DFT results

metal-insulator-metal stack of monoclinic (010) HfO2 with (001) TiN electrodes and an additional oxygen dose of 3.7 × 10¹⁴ atoms/cm², Ti atom (bonded to 4 N at 1.96 to 2.12 Å and 1 O at 2.09 Å; 3.2 Å from the defect's centre; in the electrode's outer plane) at Al on N's site (2.4 Å into the monoclinic HfO2(010) from the electrode's outer plane) in a stack by r2SCAN ΔSCF (remark: atoms' shifts narrowly missed their lab check; one small model of the interface; includes a wider rearrangement of the stack; atoms move off their sites) -> core-level Ti 2p3/2 binding energy (from the Fermi level, calibrated to one measured line) 455.26 eV, core-level Ti 2p binding-energy shift (relative to the mean line inside the electrode without the defect) 0.29 eV
AlI2(a) → AlI(a) + I(a) on the Al-terminated (110) face of Al3Ti by r2SCAN+rVV10//rev-vdW-DF2 (remark: this method puts whole depositions too far uphill) -> reaction energy (each species adsorbed separately) 0.29 eV
SiO2 on (11-20)-oriented SiC (4H polytype), Si atom (bonded to 4 O at 1.61 to 1.62 Å; 3.6 Å from the defect's centre; 3.3 Å into the amorphous SiO2 from the interface) at interstitial C (charge 0; 4.7 Å into the amorphous SiO2 from the interface) in a stack by PBEsol ΔSCF on HSE06 geometries (remark: atoms' shifts narrowly missed their lab check; one small model of the interface; the frozen core made Si's shifts 12% too large in test molecules; includes this model's interface dipole) -> core-level Si 2p binding-energy shift (relative to the mean line inside the 4H-SiC without the defect) 2.36 eV, initial-state part of the Si 2p shift (relative to the mean line inside the 4H-SiC without the defect) 0.95 eV, final-state (screening) part of the Si 2p shift (relative to the mean line inside the 4H-SiC without the defect) 1.41 eV
clean Mo(110), H2 adsorbed on a full inhibitor layer of methanethiol (bound by MeSH → CH3S* + ½ H2; 7.8 per nm²), 1.54 nm² periodic slab model by transition-state theory on optB88-vdW//r2SCAN+rVV10 (remark: r2SCAN+rVV10 missed its lab check on layers' densities and losses) -> log10 of the rate constant of molecular desorption in s⁻¹ (150 °C) 11.8, log10 of the rate constant of molecular desorption in s⁻¹ (250 °C) 11.8, log10 of the rate constant of molecular desorption in s⁻¹ (350 °C) 11.7, log10 of the rate constant of molecular desorption in s⁻¹ (450 °C) 11.7
gaseous SiFBr3⁺, doublet, cation of: tribromofluorosilane by ωB97X-D3(BJ) -> Si-F distance 1.556 Å, shortest Si-Br distance (center to ligand) 2.111 Å, longest Si-Br distance (center to ligand) 2.226 Å, smallest Br-Si-Br angle 81 degrees, largest Br-Si-Br angle 117 degrees, smallest Br-Si-F angle 110 degrees
4H-silicon carbide, point defect Cd_C, at the 2b Wyckoff position, CN = 4 (Si), d_avg = 1.88 Å, growth conditions most favourable for incorporation, Δμ(Cd) = 0 eV, Δμ(C) = -0.59 eV, zero = pure element by r2SCAN with HSE06 band edges (remark: not converged with the cell's size; an unsure finite-size correction; not checked against measurements) -> formation energy with Fermi level at valence band top (charge +4) 4.31 eV, formation energy with Fermi level at valence band top (charge +3) 4.85 eV
2H-MoS2 (P63/mmc), N on S's site next to O on S's site, 2H polytype, at the measured lattice, charge -1, atom: N with 3 Mo at 2.02 Å and 1 O at 2.39 Å, part of the defect by HSE06 ΔSCF on r2SCAN geometries (remark: such values missed their lab check) -> core-level N 1s binding-energy shift (relative to N on S's site at charge -1) -0.05 eV
β-silicon nitride, (H_i–Ti_Si) defect complex, charge -2, spin 1/2, about Cs symmetry, nucleus: Si with 4 N at 1.69 to 1.76 Å, 3.28 Å from the atom with the most spin, mean of 2 alike by r2SCAN on HSE06 geometries -> net spin on the atom (in its Voronoi cell) 0.006 electrons